DFT results

| compound | space group | case | method | result |
|---|---|---|---|---|
| KBeAs | P63/mmc | - | r²SCAN | high-frequency dielectric constant ε_∞ (r2SCAN) 6.10 |
| Y2InGe2 | No. 127 | (110) face | r²SCAN | specific surface energy 0.94 J/m² |
| Y2O2(O2) | No. 157 | - | r²SCAN | bulk modulus 156 GPa |
| trigonal dititanium carbide | No. 166 | - | r²SCAN | enthalpy of formation -0.73 eV atom⁻¹ |